First-principles data

Crystal  Symmetry  Theory  Remark  Result
Ba2CdIn2O6  C2/m  HSE06  doubtful  hole effective mass (harmonic mean over directions) 1.569 m0
NbMo2  #129  r2SCAN  -  ab-plane electron-phonon resistivity at 300 K 5.372 uOhm cm; phonon-limited resistivity along the c axis at 300 K 7.326 uOhm cm; electron-phonon coupling parameter 0.281; mean free path le of conduction electrons at 300 K 16.87 nm